Computed values

## MgNb2N4 in Fd-3m, No. 227
r2SCAN meta-GGA results
incompressibility: 204 GPa

## HgGeTe in P3m1, No. 156
r2SCAN+rVV10 results
formation enthalpy: 0.0 eV/atom

## NbV2S in Cmcm, No. 63
r2SCAN+DMFT at 600 K with a fixed double counting, paramagnetic results
paramagnetic DMFT band gap: 0.0 eV
mass renormalisation factor within DMFT: 1.21
DMFT Sommerfeld coefficient per mole of formula units: 10.4 mJ/(mol K²)
highest DMFT-calculated instantaneous local moment along the quantization axis: 1.81 μB
largest long-lived local moment of the paramagnet along a single axis from dynamical mean-field theory: 0.15 μB

## Sr2Fe2Rh3B4 in Fmmm, No. 69
r2SCAN meta-GGA results
density ρ: 7.07 g/cc
ΔE vs. competing phases: 171 meV/atom
cohesive energy: 5.25 eV/atom
density of states at the Fermi level: 0.34 per eV per atom

## SrC2 in Pa-3, No. 205
diffusion Monte Carlo on cohesion (with LDA's fixed nodes) results
E_coh (DMC): 5.74 eV/atom

## KNaTiF6 in F-43m, No. 216
r2SCAN meta-GGA results
density ρ: 2.66 g/cc
ΔE vs. competing phases: 11 meV/atom
cohesive energy: 4.81 eV/atom

## Sn2VO6 in P21/c, No. 14
r2SCAN+U+rVV10 results
volume: 11 Å³ per atom

## MnRu2Ga2Ge(110) in P4mm, No. 99
r2SCAN meta-GGA results
surface formation energy: 1.2 J m⁻²